DFT results

tetragonal InBrCl2 in P42/mnm, #136 was studied in r2SCAN+rVV10, where its magnetic moment per atom equals 0.0 μB/atom.
ZnTa2O6 in Pbcn was studied in r2SCANh, where its magnetic moment per atom equals 0.0 μB/atom.
Within PBEsol, tetragonal Rh5AgSn2 in I41/amd, #141 is found to have a magnetic moment per atom of 0.0 μB/atom.
Within r²SCAN, Sr3ThAl8 in Pmma is found to have a magnetic moment per atom of 0.0 μB/atom.
Within r2SCAN+rVV10, tetragonal BaSnSb2 in I4/mcm, #140 is found to have a magnetic moment per atom of 0.0 μB/atom.
Zn6In5GaAs6Te6 in P1 was studied in r2SCAN+rVV10, where its magnetic moment per atom equals 0.0 μB/atom.
trigonal K2SbH in P31, #144 was studied in r2SCAN+rVV10, where its magnetic moment per atom equals 0.0 μB/atom.
Within r²SCAN, Ta5Ag in C2/m is found to have a magnetic moment per atom of 0.0 μB/atom.